Simulation summary

When TaWSe<sub>2</sub>Te<sub>2</sub> [No. 187] is calculated with PBE, the mean density of states in a window of roughly ±0.2 eV centred on E<sub>F</sub> is 0.828 states/eV per atom. We ran PBE on C15 CaPt<sub>2</sub> and found that its mean density of states in a window of roughly ±0.2 eV centred on E<sub>F</sub> is 0.702 states/eV per atom. When HfNb<sub>4</sub>C<sub>2</sub>N<sub>3</sub> [No. 160] is calculated with r²SCAN+rVV10, the mean density of states in a window of roughly ±0.2 eV centred on E<sub>F</sub> is 0.314 states/eV per atom. When W<sub>3</sub>Ge<sub>2</sub>Si<sub>4</sub> [No. 42] is calculated with PBEsol, the mean density of states in a window of roughly ±0.2 eV centred on E<sub>F</sub> is 0.124 states/eV per atom. We ran LDA on manganese telluride [No. 194] (at 3 GPa) (remark: doubtful) and found that its mean density of states in a window of roughly ±0.2 eV centred on E<sub>F</sub> is 0.392 states/eV per atom. When InNaO [No. 123] is calculated with WC, the mean density of states in a window of roughly ±0.2 eV centred on E<sub>F</sub> is 0.221 states/eV per atom. We ran optB86b-vdW on TaC [P63/mmc] and found that its mean density of states in a window of roughly ±0.2 eV centred on E<sub>F</sub> is 0.428 states/eV per atom and its average Fermi velocity is 6.239 10⁵ m/s. We ran r2SCAN on Y3ScCu4 [Im-3m] (+3% biaxial strain in the (001) plane) (remark: doubtful: the k-mesh, or the interpolation on it, may be too coarse) and found that its mean density of states in a window of roughly ±0.2 eV centred on E<sub>F</sub> is 0.617 states/eV per atom. When TiW<sub>4</sub>Ru<sub>5</sub> [No. 123] ((001) in-plane biaxial strain of +2.4%, no out-of-plane cell relaxation) is calculated with r2SCAN, the mean density of states in a window of roughly ±0.2 eV centred on E<sub>F</sub> is 0.866 states/eV per atom, the strain-induced change in total energy is 32.86 meV atom⁻¹ and the mean in-plane normal stress in the tension-positive convention is 14.43 GPa. We ran optB88-vdW on Bi<sub>2</sub>RuAlO<sub>6</sub> [No. 123] and found that its mean density of states in a window of roughly ±0.2 eV centred on E<sub>F</sub> is 0.370 states/eV per atom. We ran LAK on δ-titanium nitride and found that its mean density of states in a window of roughly ±0.2 eV centred on E<sub>F</sub> is 0.427 states/eV per atom and its average Fermi velocity is 7.058 10⁵ m/s. We ran PBE on RuMo2 [I4/mmm] and found that its mean density of states in a window of roughly ±0.2 eV centred on E<sub>F</sub> is 0.768 states/eV per atom and its average Fermi velocity is 6.120 10⁵ m/s. When LaMnAl<sub>2</sub> [No. 123] is calculated with PBEsol, the mean density of states in a window of roughly ±0.2 eV centred on E<sub>F</sub> is 0.908 states/eV per atom, the average Fermi velocity is 2.674 10⁵ m/s, the spin polarization around the Fermi energy is -17.95 % and the highest spin moment of any atom is 1.381 μ_B. We ran LDA on Hf<sub>2</sub>NS [No. 123] and found that its mean density of states in a window of roughly ±0.2 eV centred on E<sub>F</sub> is 0.515 states/eV per atom and its average Fermi velocity is 8.133 10⁵ m/s. When W4N3 [I4/mmm] (at 2 GPa) is calculated with r2SCAN, the mean density of states in a window of roughly ±0.2 eV centred on E<sub>F</sub> is 0.689 states/eV per atom. When Hg<sub>2</sub>BiBr [No. 166] (at 2 GPa) is calculated with r2SCAN, the mean density of states in a window of roughly ±0.2 eV centred on E<sub>F</sub> is 0.410 states/eV per atom and the average Fermi velocity is 6.549 10⁵ m/s. We ran WC+SOC on gallium selenide [No. 194] and found that its mean density of states in a window of roughly ±0.2 eV centred on E<sub>F</sub> is 0.304 states/eV per atom. When SnMoS<sub>3</sub>Se [No. 156] is calculated with LDA, the mean density of states in a window of roughly ±0.2 eV centred on E<sub>F</sub> is 0.296 states/eV per atom. We ran PBE+D3(BJ) on NbWS2Se2 [P-6m2] and found that its mean density of states in a window of roughly ±0.2 eV centred on E<sub>F</sub> is 0.471 states/eV per atom. We ran PBE+D3(BJ) on InGaSbAs [No. 156] and found that its mean density of states in a window of roughly ±0.2 eV centred on E<sub>F</sub> is 0.099 states/eV per atom. We ran LDA on HfTi<sub>2</sub>WN<sub>4</sub> [No. 156] (at 4.5 GPa) and found that its mean density of states in a window of roughly ±0.2 eV centred on E<sub>F</sub> is 0.511 states/eV per atom. When SiGe [No. 194] is calculated with GFN1-xTB (tight binding), the mean density of states in a window of roughly ±0.2 eV centred on E<sub>F</sub> is 0.500 states/eV per atom, the average Fermi velocity is 6.370 10⁵ m/s and the total energy with respect to the C2/m structure is 377.1 meV atom⁻¹. When a sheet of NbW3S8 (+2.4% uniaxial strain along a shortest lattice vector) is calculated with PBE, the mean density of states in a window of roughly ±0.2 eV centred on E<sub>F</sub> is 0.285 states/eV per atom. We ran LDA on TaNbN2 [P4/mmm] and found that its mean density of states in a window of roughly ±0.2 eV centred on E<sub>F</sub> is 0.414 states/eV per atom and its average Fermi velocity is 8.464 10⁵ m/s. When HfFe5Sn2Ge2 [Cm] is calculated with PBE, the mean density of states in a window of roughly ±0.2 eV centred on E<sub>F</sub> is 0.685 states/eV per atom, the spin polarization around the Fermi energy is -26.06 % and the highest spin moment of any atom is 2.452 μ_B. We ran LDA on Sn<sub>4</sub>SiGe<sub>3</sub> [No. 156] (+1.5% biaxial strain parallel to (0001)) and found that its mean density of states in a window of roughly ±0.2 eV centred on E<sub>F</sub> is 0.085 states/eV per atom, its strain-induced change in total energy is 4.601 meV atom⁻¹ and its mean in-plane normal stress in the tension-positive convention is 1.783 GPa. When EuCdZnP<sub>2</sub> [No. 156] is calculated with PBEsol (remark: doubtful), the mean density of states in a window of roughly ±0.2 eV centred on E<sub>F</sub> is 0.324 states/eV per atom and the spin polarization around the Fermi energy is 86.27 %. We ran PBEsol on Pt<sub>2</sub>GeSi [No. 11] and found that its mean density of states in a window of roughly ±0.2 eV centred on E<sub>F</sub> is 0.247 states/eV per atom. We ran PBEsol on LuMg3 [Pm-3m] and found that its mean density of states in a window of roughly ±0.2 eV centred on E<sub>F</sub> is 0.780 states/eV per atom, its average Fermi velocity is 5.193 10⁵ m/s, its shear modulus (VRH average) is 15.77 GPa, its Young's modulus (Voigt–Reuss–Hill average) is 42.13 GPa, its stiffness matrix element C11 is 45.99 GPa and its stiffness matrix element C12 is 41.22 GPa. We ran optB88-vdW on Ni2Bi2S3Se3 [R3] and found that its mean density of states in a window of roughly ±0.2 eV centred on E<sub>F</sub> is 0.684 states/eV per atom. When NbMoN2 [P-3m1] (+2% biaxial strain in the (0001) plane, other dimensions held) is calculated with AM05, the mean density of states in a window of roughly ±0.2 eV centred on E<sub>F</sub> is 0.402 states/eV per atom, the average Fermi velocity is 5.827 10⁵ m/s, the strain-induced change in total energy is 20.09 meV atom⁻¹ and the mean in-plane normal stress in the tension-positive convention is 14.64 GPa. We ran PBEsol on YRh<sub>2</sub>Si<sub>2</sub> [No. 139] and found that its mean density of states in a window of roughly ±0.2 eV centred on E<sub>F</sub> is 0.425 states/eV per atom, its unscreened plasma energy averaged over polarisation directions is 4.283 eV, its Drude ħω_p (ab-plane component) is 3.678 eV, its ω<sub>p</sub> ∥ c is 5.290 eV, its direction-averaged ρλ is 15.17 10⁻¹⁶ Ω m² and its in-plane ρ<sub>0</sub> × λ (⊥ c) is 18.78 10⁻¹⁶ Ω m².